Computed values

Formula	System	Method	Remark	Result
reaction AlH3(N(CH3)3)* → AlH2(N(CH3)3)* + H* on Al/Sc-terminated Al3Sc(111) precovered with 16.4 Al per nm²	supercell area of 1.16 nm²	harmonic transition-state theory on RPBE//rev-vdW-DF2	the barrier may be too high, as the path starts above the reactants' lowest state; the surface itself rearranges; may be too fast, as any rise to the separated fragments isn't counted	log10 of the reactive sticking probability at 300 °C -5.5
Si	magnesium in an interstitial position (Mg_i), minimum-energy configuration at every charge state	HSE	-	relaxation volume in charge state +1 with the Fermi level at the valence band maximum 12.2 Å3; ΔV_rel (q = +1, EF = EC) 9.4 Å3; dΔE_f/dε for (001) in-plane biaxial strain (positive in tension), q = +1, εF = 0 at the VBM -94 meV/%; dE_f/dε (uniaxial stress ∥ [110], tensile ε > 0, q = +1, EF = E_VBM) -44 meV/%
GaF3(01-12) with one added GaF3 unit	added Ga atom (originally bonded to 6 F) carrying 3 acac (the surface has 3 F fewer), 2.01 nm² supercell	r²SCAN+rVV10	a state may be metastable; crowded by its periodic images	QTAIM charge of the Ga atom 2.06 e; total Bader charge of the ligands -1.73 e; Ga atom outward displacement 0.76 Å; minimum Ga-surface bond length 1.85 Å; CN of Ga to the surface (remaining bonds, excluding ligands) 1
clean (110) facet of W	tetrakis(dimethylamido)molybdenum adsorbed on a full inhibitor layer of butanethiol (bound by BuSH → C4H9* + S* + ½ H2; 2.7 per nm²), less one molecule per cell,, surface cell area 1.48 nm²	optB88-vdW//r²SCAN+rVV10	not checked against measurements; it binds more strongly between the inhibitors; its electronic state is in doubt	molecular adsorption energy, E(surface + molecule) − E(surface) − E(molecule) -1.39 eV